ScHf4Se8 (space group R-3m) | DFT-r2SCAN | bare intraband plasma frequency ħω_p: 3.62 eV | minimum unscreened plasma energy over polarizations: 2.53 eV | lowest plasmon energy: 19.35 eV | fraction of incident sunlight absorbed by an opaque specimen: 64 % | daylight transmission at 10 nm thickness: 54 % | bandwidth of hyperbolic dispersion: 0.27 eV
Ba2MgCl6 (space group P21/c) | r2SCAN+rVV10 | me* (DOS): 2.3 mₑ | 300 K effective density of conduction-band states NC: 8.6e+19 per cm³ | energy difference between the first and second conduction bands: 0.00 eV | hole effective mass mh*: 3.0 mₑ | valence-band density-of-states effective mass: 3.5 mₑ | Nv at room temperature: 1.6e+20 per cm³
BaSr2Pd2 (space group P4/mbm) | DFT-r2SCAN | ωp: 1.92 eV | root-mean-square Fermi velocity: 4.25 ×10⁵ m/s | product of resistivity and mean free path: 59.2 ×10⁻¹⁶ Ω m² | smallest principal plasma frequency: 1.67 eV | largest principal plasma frequency: 2.35 eV | product of resistivity and electron mean free path along the most favourable axis: 42.4 ×10⁻¹⁶ Ω m²
La4PdAu (space group P4/mcc) | DFT-r2SCAN | volume: 30.3 Å³/atom
Na2SeF6 (space group P-31m) | DFT-r2SCAN | hull distance: 51 meV atom⁻¹ | cohesive energy of the solid: 3.40 eV per atom | density ρ: 3.31 g/cc
ZrTaAl (space group Imma) | DFT-r2SCAN | Zr 4d partial density of states at the Fermi level per eV per Zr atom: 1.43 | Ta 5d partial density of states at the Fermi level per eV per Ta atom: 0.91 | Al 3p partial density of states at the Fermi level per eV per Al atom: 0.17
Ni4RhPt (space group P4/mmm) | DFT-r2SCAN | modulus of rigidity: 102 GPa | Young's modulus: 265 GPa | Poisson's ratio (μ): 0.30 | density ρ: 12.2 g/cc | bulk modulus (K): 226 GPa | Ranganathan–Ostoja-Starzewski anisotropy index: 0.65
K2Zn(SO4)2·6H2O (space group P21/c) | DFT-HSE06 | theoretical band gap Eg: 6.93 eV
InSnSb (space group Cm) | r2SCAN+rVV10 | volume: 27.4 Å³/atom
Cu2Au3Zn (space group Cmmm) | DFT-r2SCAN | total DOS at the Fermi energy calculated with SOC: 0.29 per eV per atom
CoVTe4 (space group P2/m) | r2SCAN+rVV10 | absolute value of the spin moment μS at the Co site (SOC included): 0.41 μB | absolute value of the spin moment μS at the V site (SOC included): 1.70 μB
Sc4Pd2AuGa (space group R-3m) | DFT-r2SCAN | modulus of rigidity: 37.9 GPa | Young's modulus: 102 GPa | Poisson's ratio (μ): 0.34 | density ρ: 7.38 g/cc | bulk modulus (K): 109 GPa | Ranganathan–Ostoja-Starzewski anisotropy index: 0.47